Within DFT-r2SCAN, Ti2Rh in I4/mmm (+0.5% biaxial strain in the (100) plane) is found to have an electronic DOS in a window of about ±0.2 eV centered on the Fermi energy of 0.439 states/eV per atom, a mean Fermi velocity ⟨vF⟩ of 4.274 10⁵ m/s, an E_strain of 0.780 meV atom⁻¹ and a mean biaxial stress (tension positive) of 1.576 GPa.